{"compound": "clean m-ZrO2(-111)", "system": "surface O atom (bonded to 3 Zr, and to Cl of the adsorbate; 0.5 Å below the adsorbate-free surface's top heavy atom) beside intact adsorbed ClF3, surface concentration Γ = 0.75 nm⁻²", "method": "PBEsol ΔSCF on r²SCAN+rVV10 geometries", "remark": "its lab check passed, but had no case like this; at best metastable, as a reacted form is lower", "O 1s BE (vs. E_vac of the adsorbate-free surface, one-point calibration to experiment) [eV]": 536.13, "O 1s binding energy shift relative to the substrate peak [eV]": 0.79}
{"compound": "hydroxylated α-Al2O3(0001) (15.3 bridging OH/nm²)", "system": "surface O atom (bonded to H and Al, and to Al of the adsorbate; 0.2 Å above the adsorbate-free surface's top heavy atom) beside the adsorbed product of the step O-AlMeCl* + O3 → O-AlCl(CH2-OOOH)* (earlier: AlMe2Cl monomer binds at O-H and loses Me as CH4), surface concentration Γ = 0.73 nm⁻²", "method": "HSE06 ΔSCF on r²SCAN+rVV10 geometries", "remark": "its lab check passed, but had no case like this; the product may have lower forms", "O 1s BE (vs. E_vac of the adsorbate-free surface, one-point calibration to experiment) [eV]": 536.63, "O 1s binding energy shift relative to the substrate peak [eV]": 2.48}
{"compound": "hydroxylated monoclinic HfO2(-111), with 2.3 terminal OH, 2.3 bridging OH and 2.3 H2O per nm²", "system": "surface O atom (bonded to H and Hf, and to Al of the adsorbate; 0.2 Å below the adsorbate-free surface's top heavy atom) beside the adsorbed product of the step O-H* + AlMe2(OiPr) → O-AlMe(OiPr)* + CH4, coverage 0.76 per nm²", "method": "HSE06 ΔSCF on r²SCAN+rVV10 geometries", "remark": "its lab check passed, but had no case like this; the product may have lower forms", "O 1s BE (vs. E_vac of the adsorbate-free surface, one-point calibration to experiment) [eV]": 537.30, "O 1s binding energy shift relative to the substrate peak [eV]": 2.58}
{"compound": "α-cristobalite SiO2(101) with 4.9 OCH3 per nm²", "system": "O atom (in OH; bonded to H, and to C of the surface; accepting an H bond from O, donating an H bond to O) of reacted H2O (split into CH4O (with CH3 from the slab, with no bond to the surface) and H (on O)), coverage 0.61 per nm²", "method": "r²SCAN ΔSCF on r²SCAN+rVV10 geometries", "remark": "its lab check passed, but had no case like this; other products may be lower", "O 1s BE (vs. E_vac of the adsorbate-free surface, one-point calibration to experiment) [eV]": 537.70, "O 1s binding energy shift relative to the substrate peak [eV]": 0.85, "ΔBE_initial(O 1s) vs. substrate peak [eV]": 0.27, "final-state (screening) contribution to the O 1s binding energy shift from the substrate line [eV]": 0.58}
{"compound": "adsorbate-free hexagonal La2O3(0001)", "system": "surface O atom (bonded to O and 4 La; 2.1 Å below the adsorbate-free surface's top heavy atom) beside reacted SF6 (split into F4S (on La) and 2 × F (on La)), surface concentration Γ = 0.83 nm⁻²", "method": "HSE06 ΔSCF on r²SCAN+rVV10 geometries", "remark": "its lab check passed, but had no case like this; other products may be lower; a little less sure, as it converged slowly", "O 1s BE (vs. E_vac of the adsorbate-free surface, one-point calibration to experiment) [eV]": 536.25}
{"compound": "fluorinated hexagonal (wurtzite) ZnO(10-10) with a surface F density of 11.9 nm⁻²", "system": "surface O atom (bonded to 3 Zn; 2.7 Å below the adsorbate-free surface's top heavy atom) beside intact adsorbed SiMe3(NMe2), surface concentration Γ = 0.75 nm⁻²", "method": "PBEsol ΔSCF on r²SCAN+rVV10 geometries", "remark": "its lab check passed, but had no case like this; the surface is metastable, as it has a lower form; a bond of the surface opens", "O 1s BE (vs. E_vac of the adsorbate-free surface, one-point calibration to experiment) [eV]": 536.58, "O 1s binding energy shift relative to the substrate peak [eV]": -0.61}
{"compound": "Ir(111) surface with a 1/4 ML (2×2) oxygen overlayer in fcc hollow sites", "system": "surface O atom (bonded to Ir, and to Ti of the adsorbate; 0.8 Å above the adsorbate-free surface's top heavy atom) beside intact adsorbed TiI4, surface concentration Γ = 0.98 nm⁻²", "method": "RPBE ΔSCF on r²SCAN+rVV10 geometries", "remark": "its lab check passed, but had no case like this; at best metastable, as a reacted form is lower; a bond of the surface opens", "binding energy of the O 1s photoemission line (zero at the Fermi level, calibrated using one measured line) [eV]": 529.51}
{"compound": "adsorbate-free Ru(0001)", "system": "O atom (bonded to C and Si, and to Ru of the surface; one of 2 alike) of intact adsorbed Si(nPr)(OMe)3, surface concentration Γ = 0.63 nm⁻²", "method": "PBEsol ΔSCF on r²SCAN+rVV10 geometries", "remark": "its lab check passed, but had no case like this", "binding energy of the O 1s photoemission line (zero at the Fermi level, calibrated using one measured line) [eV]": 532.91}